Computed values

revPBE+D3(BJ) gives the (100) tetragonal Si₃C₂Ge surface (I4̄m2) (6.5 Å film) a density of states within about 0.2 eV of the Fermi level of 0.195 states/eV per atom.
AM05 predicts that tetragonal MgCaF₄ (P4/mmm) (remark: doubtful: the cell and its end members may not have kept one structure) has an energy of mixing from CaF2 and MgF2 in the Fm-3m structure of 42.24 meV/atom.
DFT-LDA predicts that the (010) orthorhombic SnZnCa₂ surface (Amm2) (8.7 Å film) has a density of states within about 0.2 eV of the Fermi level of 0.690 states/eV per atom.
DFT (PBE) predicts that a (110)-oriented slab of Co (about 8 Å thick) has a work function of 4.37 eV.